First-principles data

* UTl2KCl8 in P2/m: r2SCAN+rVV10 shifted to the HSE06 gap calculated absorption onset relative to the band gap 0.05 eV, direct absorption onset at α = 10 μm⁻¹ 3.86 eV, optical absorption coefficient for vertical transitions at a wavelength of 589 nm 4.3 per μm, maximum theoretical PV efficiency for a 0.5-micrometer-thick absorber (direct absorption only) 22.4 %